r2SCAN+rVV10 gives C8H13N3O5 (P21) a B/G of 1.68, a longitudinal elastic wave velocity (v$_l$) of 3.69 km/s, a transverse wave speed c$_T$ of 2.12 km/s, an average sound velocity of 2.36 km/s, a Θ$_D$ of 345 K and a minimum lattice thermal conductivity of 1.1 W/(m K).